formula; system; functional; remark; gallium-71 quadrupolar coupling C_Q [MHz]
low-density a-InGaZnO4 (ρ = 5.24 g/cm³); "Ga atom (bonded to 4 O; 3.50 Å from the defect) at an O vacancy (charge +2; the missing O was bonded to 1 In and 2 Ga; nearest metals Ga at 1.9 Å, Ga at 2.2 Å, In at 2.7 Å, Ga at 3.2 Å and Zn at 3.5 Å)"; HSE06 on r2SCAN geometries; "such values missed their lab check; a learned potential made the glass; the sign means little, as η is near 1"; -27.6